First-principles data

At the r²SCAN+rVV10 level, Nb₃O₂Te₄ [#12] shows a density of 6.20 g/cm³, an energy above competing phases of 120 meV/atom, a cohesive energy of 5.19 eV/atom and a states at Fermi level of 0.34 per eV per atom.

According to r2SCAN, Er₆DyS₈ [#225] has a density of 7.34 g/cm³, an energy above competing phases of 5 meV/atom and a states at Fermi level of 0.30 per eV per atom.

At the r2SCAN level, Zr2C [P-3m1] shows a density of 6.18 g/cm³, a cohesive energy of 7.03 eV/atom and a states at Fermi level of 0.497 per eV per atom.

According to r2SCAN, IrNiBa₂ [#160] has a density of 6.40 g/cm³, an energy above competing phases of 6 meV/atom, a cohesive energy of 4.15 eV/atom and a states at Fermi level of 0.34 per eV per atom.

At the r2SCAN level, FeBi₂O₆ [#136] shows a density of 8.06 g/cm³, an energy above competing phases of 78 meV/atom, a cohesive energy of 4.05 eV/atom and a states at Fermi level of 0.23 per eV per atom.

At the r2SCAN level, Pd5B [C2/m] shows a density of 10.84 g/cm³, an energy above competing phases of 8 meV/atom, a cohesive energy of 4.67 eV/atom and a states at Fermi level of 0.31 per eV per atom.

At the r2SCAN level, Ba3V2O8 [R-3m] shows a density of 5.16 g/cm³, an energy above competing phases of -141 meV/atom and a cohesive energy of 6.07 eV/atom. Experimentally, it has a density of 5.14 g/cm³ (hexagonal, 298 K).

At the r2SCAN level, Pb₂Pd₂₁P₆ [#225] shows a density of 10.60 g/cm³, an energy above competing phases of -19 meV/atom, a cohesive energy of 4.36 eV/atom and a states at Fermi level of 0.22 per eV per atom.